Simulation summary

Formula; Case; Method; Remark; Result
H-passivated GaN(000-1); reaction SiH2(g) + H* → SiH3* (insertion in a surface bond) at a surface N atom, H on three top atoms in four, 1.05 nm² cell; r2SCAN+rVV10; -; "Bader charge of the reacting N atom at the transition state -1.59 e; Bader charge of the reacting H atom at the transition state -0.05 e; Bader charge of the reacting Si atom at the transition state 1.81 e"
H-terminated InN(0001) apart from the reaction site; reaction GaCl(g) + NH2* → NH(GaHCl)* (insertion in a surface bond) at a surface In atom, H on three top atoms in four, a neighbouring In bears H, 1.30 nm² cell; r2SCAN+rVV10; "other bonds change too; the surface rearranged as it relaxed"; "Bader charge of the reacting N atom at the transition state -1.29 e; Bader charge of the reacting H atom at the transition state -0.01 e; Bader charge of the reacting Ga atom at the transition state 1.00 e"
β-Si3N4(0001) with 6.0 NH2 and 6.0 NH per nm²; "etch step (*N)2ZrF2 + HF(g) → (*N)ZrF3 + *NH (HF breaking the Zr-N back bond; once the site has reacted with 1 HF; Zr in place of the reacting Si atom; the site also has a dative bond to *NH; the site also has a dative bond to *NH2), 1.50 nm² cell"; r2SCAN+rVV10; "the saddle covers only a later part of the step; the saddle may be that of another motion; charges from the smooth valence density"; "Bader charge of the reacting N atom at the transition state -2.00 e; Bader charge of the reacting Zr atom at the transition state 2.67 e; Bader charge of the reacting F atom at the transition state -0.75 e; Bader charge of the reacting H atom at the transition state 0.44 e"
H-covered AlN(0001) with a 2×2 N-adatom reconstruction; reaction CH3(g) + H* → CH4(g) (abstraction by a radical) at a surface N adatom, 1.00 nm² cell; r2SCAN+rVV10; -; "Bader charge of the reacting N atom at the transition state -1.83 e; Bader charge of the reacting H atom at the transition state 0.24 e; Bader charge of the reacting C atom at the transition state -0.10 e"